[rev-vdW-DF2//r2SCAN+rVV10] α-cristobalite SiO2(101) slab with 4.9 single Si–OH groups per square nanometer of surface, reaction B-O-H* + ZrCl4 → B-O-ZrCl3* + HCl (next cycle's ligand exchange; following O-H* + BCl3 → O-BCl2* + HCl and then O-BCl2* + H2O → O-BCl(OH)* + HCl and then O-BCl(OH)* + H2O → O-B(OH)2* + HCl; the grafted B is bonded to one O of the surface), 1.63 nm² cell (remark: r2SCAN+rVV10 missed its lab check on barriers): activation energy from the adsorbed state = 0.65 eV, energy of the transition state with respect to the infinitely separated reactants = -0.29 eV, reverse energy barrier from the product state before desorption = 0.26 eV, overall kinetic barrier (largest E_later − E_earlier over all pairs of states, counting desorption) = 0.94 eV